Computed values

Formula & System & Theory & Remark & Smallest-magnitude principal value of the ²⁷Al hyperfine tensor [MHz] & Intermediate-magnitude principal component of A(²⁷Al) [MHz] & Principal ²⁷Al hyperfine coupling of largest magnitude [MHz] \\
\hline
wurtzite AlN & manganese atom occupying an aluminum lattice site (MnAl), charge 0, spin 2, about C3v symmetry, nucleus: Al with 4 N at 1.86 to 1.90 Å, 3.13 Å from the atom with the most spin, mean of 6 alike & HSE06 hybrid DFT & the isotropic part lacks core polarization & 3.49 & 3.94 & 5.76 \\